Calculated properties

| formula | space group | system | method | remark | result |
|---|---|---|---|---|---|
| Ho2SiO5 | P21/c | - | HSE06 hybrid DFT | 4f levels left out | calculated least direct gap 6.70 eV |
| Ca3SbN | Pm-3m | - | r2SCAN meta-GGA | - | density 3.74 g/cm³; cohesive energy 4.02 eV/atom |
| scheelite SrWO4 | #88 | - | G0W0 with the Bethe-Salpeter equation (from r²SCAN) | - | calculated optical gap by G0W0 and the Bethe-Salpeter equation 5.21 eV; energy of the lowest direct exciton by G0W0 and the Bethe-Salpeter equation 5.21 eV; calculated binding energy of the exciton that the optical gap counts 1.87 eV |
| BiFeO3 | P4mm | - | r²SCAN+U | - | calculated band gap 2.10 eV |
| YCu2Si2 | #139 | - | DFT (PBE) | - | bulk modulus 117 GPa |
| Pd3Br2Cl4 | #12 | - | r²SCAN+rVV10 | - | density 4.72 g/cm³; energy above competing phases 40 meV/atom; cohesive energy 2.96 eV/atom |
| RbAuCl3 | #14 | - | HSE06 hybrid DFT | - | calculated band gap 1.27 eV |
| SrBeGeO4 | #9 | - | HSE06 hybrid DFT | - | calculated band gap 5.85 eV |
| Cs2MgH4 | I4/mmm | - | DFT (PBE) | - | formation energy -0.23 eV per atom |
| FeAlO2(OH)2 | #9 | - | r²SCAN+U | - | magnetic moment 0.00 μB per atom |
| MgFe2PdO6 | R3 | - | r²SCAN+U | - | volume 10.3 Å³ per atom |
| cubic Co3O4 | - | temperature: 1200 | PET-OMat | - | mean linear thermal expansion from 300 K to 1200 K in dynamics under a universal potential 13.8 10⁻⁶/K; largest less least expansion among the cell's axes, from 300 K to 1200 K, in dynamics under a universal potential 0.0 10⁻⁶/K |